Computed values

Task: estimate the DD-r²SCAN result for the Ga_Ge-C_Ge associate in diamond-cubic germanium (lowest-energy configuration for each charge state).
Answer: lowest principal value of the defect elastic dipole, q = -1, Fermi energy at the valence-band maximum (expansion positive) -12.4 eV, intermediate principal value of the elastic dipole tensor (positive = expansive) for charge state -1, Fermi level at the VBM -12.4 eV and largest eigenvalue of the defect force-dipole tensor at charge -1, with the Fermi level at the valence band edge (positive when the defect expands the lattice) -12.1 eV

Q: What does DD-r²SCAN give for N_i in zinc-blende gallium arsenide (lowest-energy configuration for each charge state)?
A: The minimum principal component of the elastic dipole tensor for q = 0 (positive = expansive) is -3.1 eV, the intermediate eigenvalue of the elastic dipole tensor in charge state 0 (positive for lattice expansion) is 6.7 eV and the highest principal component of the elastic dipole tensor, P_max (charge state 0, positive for expansion of the host) is 12.1 eV.

Q: What does DD-r²SCAN give for the Cu_i-Ca_Al associate in α-aluminum oxide (lowest-energy configuration for each charge state) (remark: the supercell may bias an open shell's anisotropy; not checked against measurements)?
A: The lowest principal value of the defect elastic dipole, q = +1, Fermi energy at the valence-band maximum (expansion positive) is 32.9 eV, the intermediate principal value of the elastic dipole tensor (positive = expansive) for charge state +1, Fermi level at the VBM is 35.0 eV and the largest eigenvalue of the defect force-dipole tensor at charge +1, with the Fermi level at the valence band edge (positive when the defect expands the lattice) is 50.3 eV.

Task: estimate the HSE result for interstitial Pd in cubic BAs (F-43m) (in the lowest form on its migration path) (remark: not checked against measurements).
Answer: minimum principal component of the elastic dipole tensor for q = 0 (positive = expansive) 13.7 eV, intermediate eigenvalue of the elastic dipole tensor in charge state 0 (positive for lattice expansion) 18.5 eV and highest principal component of the elastic dipole tensor, P_max (charge state 0, positive for expansion of the host) 18.5 eV

Task: estimate the HSE result for the H_i-La_Zr associate in HfZrO4 (HZO) (No. 7) (atomically ordered alloy, global-minimum geometry for each charge state q) (remark: not checked against measurements).
Answer: minimum principal component of the elastic dipole tensor for q = 0 (positive = expansive) 16.8 eV, intermediate eigenvalue of the elastic dipole tensor in charge state 0 (positive for lattice expansion) 20.1 eV and highest principal component of the elastic dipole tensor, P_max (charge state 0, positive for expansion of the host) 22.2 eV

Q: What does HSE give for the N_i-Ge_Ga associate in wurtzite gallium nitride (lowest-energy configuration for each charge state) (remark: not checked against measurements)?
A: The minimum principal component of the elastic dipole tensor for q = 0 (positive = expansive) is 8.9 eV, the intermediate eigenvalue of the elastic dipole tensor in charge state 0 (positive for lattice expansion) is 10.5 eV and the highest principal component of the elastic dipole tensor, P_max (charge state 0, positive for expansion of the host) is 21.4 eV.

Q: What does DD-r²SCAN give for the H_i-Sc_Mg associate in rock-salt magnesium oxide (lowest-energy configuration for each charge state) (remark: the pair may not be bound; not checked against measurements)?
A: The lowest principal value of the defect elastic dipole, q = +2, Fermi energy at the valence-band maximum (expansion positive) is 8.5 eV, the intermediate principal value of the elastic dipole tensor (positive = expansive) for charge state +2, Fermi level at the VBM is 13.9 eV and the largest eigenvalue of the defect force-dipole tensor at charge +2, with the Fermi level at the valence band edge (positive when the defect expands the lattice) is 13.9 eV.

Q: What does HSE give for the Cu_i-Zr_Si associate in low quartz (silica) (lowest-energy configuration for each charge state) (remark: the supercell may bias an open shell's anisotropy; not checked against measurements)?
A: The lowest principal value of the defect elastic dipole, q = +2, Fermi energy at the valence-band maximum (expansion positive) is -4.0 eV, the intermediate principal value of the elastic dipole tensor (positive = expansive) for charge state +2, Fermi level at the VBM is 0.7 eV and the largest eigenvalue of the defect force-dipole tensor at charge +2, with the Fermi level at the valence band edge (positive when the defect expands the lattice) is 11.2 eV.

Task: estimate the DD-r²SCAN result for Be on Al's site next to a vacancy of As in zinc-blende AlAs (F-43m) (in its lowest form at each charge) (remark: not checked against measurements).
Answer: lowest principal value of the defect elastic dipole, q = +2, Fermi energy at the valence-band maximum (expansion positive) 2.8 eV, intermediate principal value of the elastic dipole tensor (positive = expansive) for charge state +2, Fermi level at the VBM 2.8 eV and largest eigenvalue of the defect force-dipole tensor at charge +2, with the Fermi level at the valence band edge (positive when the defect expands the lattice) 4.0 eV

Q: What does DD-r²SCAN give for the Mg_Al-Be_Al associate in 2H-aluminum nitride (lowest-energy configuration for each charge state) (remark: the pair may not be bound; not checked against measurements)?
A: The lowest principal value of the defect elastic dipole, q = -2, Fermi energy at the valence-band maximum (expansion positive) is -10.9 eV, the intermediate principal value of the elastic dipole tensor (positive = expansive) for charge state -2, Fermi level at the VBM is 10.2 eV and the largest eigenvalue of the defect force-dipole tensor at charge -2, with the Fermi level at the valence band edge (positive when the defect expands the lattice) is 10.7 eV.

Q: What does r²SCAN give for the Si_Ga-Fe_Ga associate in β-gallium(III) oxide (No. 12) (lowest-energy configuration for each charge state) (remark: the supercell may bias an open shell's anisotropy; not checked against measurements)?
A: The lowest principal value of the defect elastic dipole, q = +1, Fermi energy at the valence-band maximum (expansion positive) is -4.7 eV, the intermediate principal value of the elastic dipole tensor (positive = expansive) for charge state +1, Fermi level at the VBM is -3.4 eV and the largest eigenvalue of the defect force-dipole tensor at charge +1, with the Fermi level at the valence band edge (positive when the defect expands the lattice) is -1.9 eV.

Task: estimate the DD-r²SCAN result for Bi on Si's site next to Zn on Si's site in diamond cubic Si (Fd-3m) (in its lowest form at each charge).
Answer: lowest principal value of the defect elastic dipole, q = -1, Fermi energy at the valence-band maximum (expansion positive) 9.1 eV, intermediate principal value of the elastic dipole tensor (positive = expansive) for charge state -1, Fermi level at the VBM 10.3 eV and largest eigenvalue of the defect force-dipole tensor at charge -1, with the Fermi level at the valence band edge (positive when the defect expands the lattice) 10.3 eV

Task: estimate the HSE result for interstitial Ta in ZrSiO4 (I41/amd) (in the lowest form on its migration path) (remark: the supercell may bias an open shell's anisotropy; not checked against measurements).
Answer: lowest principal value of the defect elastic dipole, q = +2, Fermi energy at the valence-band maximum (expansion positive) 14.6 eV, intermediate principal value of the elastic dipole tensor (positive = expansive) for charge state +2, Fermi level at the VBM 16.4 eV and largest eigenvalue of the defect force-dipole tensor at charge +2, with the Fermi level at the valence band edge (positive when the defect expands the lattice) 32.4 eV

Q: What does r²SCAN give for Pd_i in zinc-blende indium phosphide (lowest-energy state along the hop path) (remark: this method missed its lab check)?
A: The minimum principal component of the elastic dipole tensor for q = 0 (positive = expansive) is 4.1 eV, the intermediate eigenvalue of the elastic dipole tensor in charge state 0 (positive for lattice expansion) is 4.1 eV and the highest principal component of the elastic dipole tensor, P_max (charge state 0, positive for expansion of the host) is 4.4 eV.

Q: What does HSE give for the Vac_N-Al_Si associate in orthorhombic Si2N2O (disilicon dinitride oxide) (No. 36) (lowest-energy configuration for each charge state) (remark: not checked against measurements)?
A: The minimum principal component of the elastic dipole tensor for q = 0 (positive = expansive) is -6.4 eV, the intermediate eigenvalue of the elastic dipole tensor in charge state 0 (positive for lattice expansion) is 0.4 eV and the highest principal component of the elastic dipole tensor, P_max (charge state 0, positive for expansion of the host) is 5.6 eV.

Task: estimate the DD-r²SCAN result for Be on Si's site next to P on Si's site in 4H-SiC (P63mc) (in its lowest form at each charge) (remark: not checked against measurements).
Answer: minimum principal component of the elastic dipole tensor for q = 0 (positive = expansive) -5.7 eV, intermediate eigenvalue of the elastic dipole tensor in charge state 0 (positive for lattice expansion) -3.6 eV and highest principal component of the elastic dipole tensor, P_max (charge state 0, positive for expansion of the host) -2.7 eV

Q: What does HSE give for Y on Zr's site next to Y on Zr's site in monoclinic ZrO2 (P21/c) (in its lowest form at each charge) (remark: the pair may not be bound; not checked against measurements)?
A: The lowest principal value of the defect elastic dipole, q = -2, Fermi energy at the valence-band maximum (expansion positive) is 11.4 eV, the intermediate principal value of the elastic dipole tensor (positive = expansive) for charge state -2, Fermi level at the VBM is 18.1 eV and the largest eigenvalue of the defect force-dipole tensor at charge -2, with the Fermi level at the valence band edge (positive when the defect expands the lattice) is 23.7 eV.

Q: What does HSE give for Au on Zn's site in zinc-blende ZnSe (F-43m) (in its lowest form at each charge) (remark: not checked against measurements)?
A: The lowest principal value of the defect elastic dipole, q = +1, Fermi energy at the valence-band maximum (expansion positive) is 0.8 eV, the intermediate principal value of the elastic dipole tensor (positive = expansive) for charge state +1, Fermi level at the VBM is 1.5 eV and the largest eigenvalue of the defect force-dipole tensor at charge +1, with the Fermi level at the valence band edge (positive when the defect expands the lattice) is 6.4 eV.

Task: estimate the r²SCAN result for the N_O-N_O associate in zircon-type hafnium silicate (lowest-energy configuration for each charge state) (remark: the pair may not be bound; not checked against measurements).
Answer: lowest principal value of the defect elastic dipole, q = -2, Fermi energy at the valence-band maximum (expansion positive) 8.1 eV, intermediate principal value of the elastic dipole tensor (positive = expansive) for charge state -2, Fermi level at the VBM 9.3 eV and largest eigenvalue of the defect force-dipole tensor at charge -2, with the Fermi level at the valence band edge (positive when the defect expands the lattice) 15.4 eV

Task: estimate the HSE result for Cl on S's site next to a vacancy of S in zinc-blende ZnS (F-43m) (in its lowest form at each charge) (remark: not checked against measurements).
Answer: lowest principal value of the defect elastic dipole, q = +1, Fermi energy at the valence-band maximum (expansion positive) -6.7 eV, intermediate principal value of the elastic dipole tensor (positive = expansive) for charge state +1, Fermi level at the VBM -2.4 eV and largest eigenvalue of the defect force-dipole tensor at charge +1, with the Fermi level at the valence band edge (positive when the defect expands the lattice) 0.4 eV

Q: What does DD-r²SCAN give for the N_i-Sn_Hf associate in monoclinic hafnia (No. 14) (lowest-energy configuration for each charge state) (remark: not checked against measurements)?
A: The lowest principal value of the defect elastic dipole, q = -3, Fermi energy at the valence-band maximum (expansion positive) is -2.6 eV, the intermediate principal value of the elastic dipole tensor (positive = expansive) for charge state -3, Fermi level at the VBM is 7.7 eV and the largest eigenvalue of the defect force-dipole tensor at charge -3, with the Fermi level at the valence band edge (positive when the defect expands the lattice) is 22.7 eV.

Q: What does HSE give for the N_O-Mg_In associate in cubic indium(III) oxide (lowest-energy configuration for each charge state) (remark: the pair may not be bound; the supercell may bias an open shell's anisotropy; not checked against measurements)?
A: The lowest principal value of the defect elastic dipole, q = -1, Fermi energy at the valence-band maximum (expansion positive) is -1.3 eV, the intermediate principal value of the elastic dipole tensor (positive = expansive) for charge state -1, Fermi level at the VBM is -0.6 eV and the largest eigenvalue of the defect force-dipole tensor at charge -1, with the Fermi level at the valence band edge (positive when the defect expands the lattice) is 0.3 eV.

Q: What does r²SCAN give for the Vac_O-Hf_La associate in hexagonal lanthana (lowest-energy configuration for each charge state) (remark: not checked against measurements)?
A: The lowest principal value of the defect elastic dipole, q = +1, Fermi energy at the valence-band maximum (expansion positive) is -6.9 eV, the intermediate principal value of the elastic dipole tensor (positive = expansive) for charge state +1, Fermi level at the VBM is -5.0 eV and the largest eigenvalue of the defect force-dipole tensor at charge +1, with the Fermi level at the valence band edge (positive when the defect expands the lattice) is 0.2 eV.

Q: What does HSE give for Al on C's site next to Be on C's site in C (Fd-3m) (in its lowest form at each charge)?
A: The lowest principal value of the defect elastic dipole, q = +1, Fermi energy at the valence-band maximum (expansion positive) is 11.6 eV, the intermediate principal value of the elastic dipole tensor (positive = expansive) for charge state +1, Fermi level at the VBM is 35.0 eV and the largest eigenvalue of the defect force-dipole tensor at charge +1, with the Fermi level at the valence band edge (positive when the defect expands the lattice) is 35.0 eV.

Q: What does r²SCAN give for Rh_Zr in rock-salt zirconium nitride (remark: not checked against measurements)?
A: The P_min, lowest principal value of the elastic dipole tensor Pij (P > 0 for expansion) is 2.3 eV, the second-largest principal component of the elastic dipole tensor (positive if the defect expands the lattice) is 2.3 eV and the largest principal value of the elastic dipole tensor (positive for lattice expansion) is 8.0 eV.

Task: estimate the DD-r²SCAN result for the C_B-C_B associate in cubic BN (boron nitride) (No. 216) (lowest-energy configuration for each charge state) (remark: not checked against measurements).
Answer: lowest principal value of the defect elastic dipole, q = +1, Fermi energy at the valence-band maximum (expansion positive) -8.2 eV, intermediate principal value of the elastic dipole tensor (positive = expansive) for charge state +1, Fermi level at the VBM -7.9 eV and largest eigenvalue of the defect force-dipole tensor at charge +1, with the Fermi level at the valence band edge (positive when the defect expands the lattice) 15.1 eV

Task: estimate the HSE result for Br_i in CuAu-I ordered InGaAs2 (alloy with ordered site occupancies, in the most stable geometry found along its diffusion pathway) (remark: a rival form or path lies close; not checked against measurements).
Answer: lowest principal value of the defect elastic dipole, q = +1, Fermi energy at the valence-band maximum (expansion positive) 6.5 eV, intermediate principal value of the elastic dipole tensor (positive = expansive) for charge state +1, Fermi level at the VBM 7.1 eV and largest eigenvalue of the defect force-dipole tensor at charge +1, with the Fermi level at the valence band edge (positive when the defect expands the lattice) 22.6 eV

Q: What does r²SCAN give for Bi_Y in C-type yttria (lowest-energy configuration for each charge state) (remark: not checked against measurements)?
A: The lowest principal value of the defect elastic dipole, q = -2, Fermi energy at the valence-band maximum (expansion positive) is 13.6 eV, the intermediate principal value of the elastic dipole tensor (positive = expansive) for charge state -2, Fermi level at the VBM is 15.8 eV and the largest eigenvalue of the defect force-dipole tensor at charge -2, with the Fermi level at the valence band edge (positive when the defect expands the lattice) is 16.8 eV.